Simulation summary

LiH4PCO3 (P21/c) (+2.4% uniaxial strain along [010]) was studied in HLE16, where its theoretical direct gap E$_g$,dir equals 7.930 eV.

Within r2SCAN meta-GGA, Ge$_2$Si$_2$C (Imm2) (-1.2% biaxial strain parallel to (100)) is found to have an atomic volume of 16.7 Å^3/atom.

Pd$_2$Pb (P6$_3$/mmc) was studied in EAM (force field), where its atomic volume equals 19.5 Å^3/atom.

Pd$_8$Ge (I4/mmm) was studied in HSE12, where its theoretical energy band gap equals 0.00 eV.

Within r2SCAN meta-GGA, CrCo$_8$ (I4/mmm) is found to have a magnetization M of 1.91 μB per atom.

Within DFT-LDA, Cu$_3$Mg (Pm-3m) is found to have a formation energy of -0.03 eV per atom.

Within MACE-MPA-0 (machine-learned potential), Hg$_3$ZnS$_3$Te (Pm) is found to have a lowest optical-branch frequency at the BZ center (negative for an imaginary mode) of 19.36 cm-1.

C$_2$H$_4$N$_2$S$_2$ (P2$_1$/c) was studied in rVV10, where its electron band mass equals 1.18 m₀.

Within OFR2, Sn$_3$Mg$_2$Se$_2$Te$_3$ (Immm) (+0.75% biaxial strain parallel to (001)) is found to have a theoretical energy band gap of 0.45 eV.

Within r2SCAN meta-GGA, Zr$_3$Fe$_2$Ni (I4/mmm) is found to have a magnetization M of 0.28 μB per atom.

Within r2SCAN meta-GGA, Sc$_2$CoAlGe (C2/m) is found to have a volumetric mass density of 4.775 g cm⁻³, an average nearest-neighbour interatomic distance of 2.506 Å, a length of lattice vector a of 9.749 Å, a unit-cell edge length b of 3.991 Å, a lattice parameter c of 9.791 Å and a β (conventional cell) of 114.9 °.

Pd$_5$Hg (P4/mmm) was studied in r2SCAN meta-GGA, where its atomic volume equals 15.9 Å^3/atom.

B$_7$N$_3$P$_3$As (Imm2) was studied in HSE06 hybrid DFT, where its length of lattice vector a equals 2.958 Å, its unit-cell edge length b equals 2.965 Å, its lattice parameter c equals 29.30 Å, its volumetric mass density equals 3.691 g cm⁻³, its average nearest-neighbour interatomic distance equals 1.783 Å and its shortest P–neighbor distance in the first coordination shell equals 1.874 Å.

Hf$_3$Fe (Pnma) was studied in DFT (PBEsol), where its N(E) within ~0.4 eV of E$_F$ equals 1.069 states/eV per atom and its relative energy vs. the Cmcm polymorph equals 20.16 meV per atom.

HfSn$_2$S$_2$Se$_4$ (Cm) (+2.4% strain applied along the [010] axis) was studied in HSE06+D3, where its theoretical direct gap E$_g$,dir equals 1.626 eV, its total energy per atom referenced to zero strain equals 5.061 meV per atom and its stress along the uniaxial loading direction (positive for tension) equals 2.466 GPa.

Within HSE06 hybrid DFT, In$_3$Se (Imm2) is found to have a formation energy of -0.19 eV per atom.

Within DFT (PBEsol), VCu$_2$Ge (I4/mmm) is found to have a formation energy of 0.05 eV per atom.

Within DFT (PBEsol), Co4CuRhAl2 (Cmmm) is found to have a magnetization M of 0.24 μB per atom.

Within DFT (PBEsol), BeCu$_2$SiS$_4$ (I-42m) is found to have an atomic volume of 16.3 Å^3/atom.

Cs$_3$AuGe$_4$ (Pmmn) (-1.2% biaxial strain parallel to (001)) was studied in DFT (PBEsol), where its hole effective mass m$_h$* harmonically averaged over directions equals 0.395 m₀, its total energy per atom referenced to zero strain equals 1.463 meV per atom and its avg. in-plane stress (+ = tension) equals -0.460 GPa.

Within PET-OMat-S (machine-learned potential), Mo$_4$Co$_4$SiGe$_3$ (P-43m) is found to have an atomic volume of 14.8 Å^3/atom.

Cu3CeB2 (P6/mmm, No. 191) was studied in DFT (PBEsol), where its formation energy equals 0.08 eV per atom.

Within rSCAN, Mg$_2$TaO$_3$ (P-3m1) (remark: doubtful: it includes the strain energy of another functional's geometry) is found to have a formation energy of -2.50 eV per atom.

W$_3$Se$_2$Te$_4$ (P-6m2) (+2% biaxial strain parallel to (0001)) was studied in GLLB-SC, where its theoretical energy band gap equals 0.28 eV.

PbSn4MgSe6 (P2/m) was studied in r2SCAN meta-GGA, where its atomic volume equals 26.7 Å^3/atom.

Within SevenNet-l3i5 (machine-learned potential), TiInBr$_6$ (R-3) is found to have a formation energy of -1.08 eV per atom.

KAuSe2O8 (P-1) (on the lattice of KAuS2O8) was studied in PBE0, where its theoretical energy band gap equals 4.39 eV.

Within HSE06+D3, kawazulite (Bi$_2$Te$_2$Se) is found to have an atomic volume of 32.6 Å^3/atom.

Within DFT (PBEsol), SrFeBi2O6 (R3) (spins up-up-down) is found to have a magnetization M of 0.13 μB per atom.

Within DFT (PBEsol), Sr$_2$UNiO$_6$ (Fm-3m) (remark: doubtful) is found to have a hole effective mass m$_h$* harmonically averaged over directions of 2.057 m₀.

Cd$_3$Zn$_5$S$_4$Se$_4$ (P3m1) was studied in r2SCAN0, where its theoretical direct gap E$_g$,dir equals 2.715 eV.

PbHg$_3$SeTe$_3$ (Pmm2) was studied in PBEsol+D3(BJ), where its electron band mass equals 0.19 m₀.